Calculated properties

With r2SCAN, we obtain for Re diffusion in bulk fcc Ir (remark: this method missed its lab check) an E(substitutional Re) − E(most stable Re state there) of 0.00 eV.